amorphous In-Ga-Zn oxide (In:Ga:Zn = 2:1:1), Zn atom (bonded to 3 O; 3.93 Å from the defect) at interstitial H (charge +1; as a hydroxyl; nearest metals Zn at 2.4 Å, Ga at 2.5 Å, In at 2.6 Å, In at 2.7 Å and In at 2.7 Å) by HSE06 on r²SCAN geometries (remark: such values missed their lab check; a learned potential made the glass) -> QCC C_Q for Zn-67 55.0 MHz